DFT results

Q: What does r2SCAN+U give for K2NaCuF6 elpasolite?
A: The bulk elastic modulus is 53 GPa.

Task: estimate the HSE06 hybrid DFT result for Li4Ti5O12 (space group C2/c).
Answer: net magnetic moment μ 0.00 Bohr magnetons per atom

Task: estimate the PBEsol, from the optical spectrum result for hexagonal Mg3PtAl3Ge2 (space group P-62m) (wavelength: 532, thickness: 10).
Answer: free-carrier plasma energy 4.33 eV

Q: What does r2SCAN+DMFT at 600 K with no U on the anions, paramagnetic, at long wavelengths give for orthorhombic BaCr2O4 (space group Pmmn)?
A: The long-wavelength refractive index from DMFT is 2.186.

Task: estimate the G0W0 from r2SCAN (with r2SCAN's spin-orbit coupling added) result for SrReN3 (space group P21/c).
Answer: calculated minimum direct band gap (G0W0+SOC) 2.68 eV and calculated energy of the minimum direct gap above Eg in G₀W₀ with SO coupling 0.04 eV

Q: What does r2SCAN meta-GGA give for trigonal MgPd2Sn2 (space group P-3m1)?
A: The volume per atom is 19.7 Å3/atom.

Q: What does r2SCAN+rVV10 give for Cs2NaSbBr6 (space group Fm-3m)?
A: The net magnetic moment μ is 0.00 Bohr magnetons per atom.

Q: What does r2SCAN meta-GGA give for Mg2RhSi (space group P63/mmc)?
A: The bulk elastic modulus is 100 GPa.

Task: estimate the r2SCAN meta-GGA result for orthorhombic Ca2NiPd2 (space group Immm).
Answer: imaginary part of the interband dielectric function averaged over 800–2500 nm 28.2, mean absorption cross section per unit volume of a small sphere in water at wavelengths from 700 to 1350 nm 6.4 μm² per μm³ and mean absorption cross section per unit volume of a small sphere in water at wavelengths from 400 to 700 nm 19.7 μm² per μm³

Task: estimate the Boltzmann equation in r2SCAN result for wolframite-type InTaO4.
Answer: relative coherence contribution to the lattice thermal conductivity at 300 K (BTE, r2SCAN) 2.60 %, κL anisotropy (max/min) at 300 K from the r²SCAN phonon BTE 1.68, minimum principal component of κph(300 K) from the BTE at the r²SCAN level 9.54 W/m·K, mean relative spectral width of the phonon modes at 300 K from Boltzmann transport theory at the r²SCAN level 1.42 % and directionally averaged lattice contribution to the thermal conductivity at 300 K (DFT, r2SCAN) 12.8 W/m·K

Q: What does r2SCAN+rVV10 give for tetragonal LiAlSe2 (space group I-42d)?
A: The net magnetic moment μ is 0.00 Bohr magnetons per atom.

Task: estimate the HSE06 hybrid DFT result for trigonal Mg2ZnAs2 (space group P3m1).
Answer: κph at 300 K along the most thermally conductive direction, from the BTE at the HSE06 level 1.99 W/m·K

Task: estimate the r2SCAN+rVV10, with independent particles result for Ba6Rh2Ag (space group C2/m) (gap: HSE06).
Answer: film thickness required to reach an optical density of 3 at 193 nm 94 nm, film refractive index at 193 nm 1.16 and k_film(193 nm) 1.18

Q: What does r2SCAN meta-GGA give for tetragonal CaCu2As2 (space group I4/mmm)?
A: The volume per atom is 17.8 Å3/atom.

Q: What does r2SCAN meta-GGA give for orthorhombic Cs2PbO3 (space group Cmcm)?
A: The bulk elastic modulus is 42 GPa.

Task: estimate the r2SCAN meta-GGA result for tetragonal Ag2ZnSiTe4 (space group I-4).
Answer: κph,a (300 K, r2SCAN BTE) 1.28 W/m·K, lattice thermal conductivity along the b axis at 300 K (BTE, r2SCAN) 1.28 W/m·K, κL,c(300 K) from DFT (r2SCAN) + phonon BTE 1.21 W/m·K, phonon MFP at 50% of cumulative κL at 300 K from the Boltzmann transport equation with r2SCAN 59.1 nm, mean κ_lat at 300 K with no phonon–isotope scattering (r2SCAN phonon BTE) 1.28 W/m·K and Γ_4ph/Γ_total of heat-carrying phonons at 300 K (r2SCAN, BTE) 23.0 %

Q: What does r2SCAN meta-GGA give for tetragonal Mg2RhAl4Ge2 (space group I4/mmm)?
A: The volume per atom is 17.7 Å3/atom.

Task: estimate the r2SCAN+rVV10 result for tetragonal Ti2MoZn(001) (space group P4/mmm).
Answer: surface energy 2.01 J/m²

Task: estimate the Meep, on r2SCAN result for orthorhombic perovskite NdScO3 (gap: own, wavelength: 228, period: 118, width: 35, height: 177).
Answer: extinction ratio of the wire-grid polariser at a wavelength of 228 nm 9.1 dB and transmittance of the wire-grid polariser at a wavelength of 228 nm 24 %

Task: estimate the r2SCAN meta-GGA result for tetragonal KPt4Ge2 (space group P4_2/mnm).
Answer: shear modulus 54 GPa and E 145 GPa

Task: estimate the at 0 K, r2SCAN result for monoclinic CaMg3GeN4 (space group Cm).
Answer: largest clamped electro-optic coefficient 4.90 pm/V, clamped n³r/ε in the optimal direction (ε parallel to the applied field) 3.58 pm/V and highest clamped EO figure of merit n³r 55.5 pm/V

Task: estimate the HSE06 hybrid DFT result for orthorhombic La3AlO6 (space group Cmc2_1).
Answer: calculated bandgap energy 5.82 eV

Task: estimate the HSE06 hybrid DFT result for trigonal AlSiTe3 (space group P-31m).
Answer: calculated bandgap energy 1.69 eV

Task: estimate the r2SCAN, of the electrons alone, at long wavelengths result for monoclinic SnSi2O6 (space group C2/c).
Answer: refractive index anisotropy (Δn) 0.012 and refractive index n 1.704